- tetragonal Hf2CN (space group P4/nmm, tetragonal): r2SCAN+SOC theoretical band gap 0.00 eV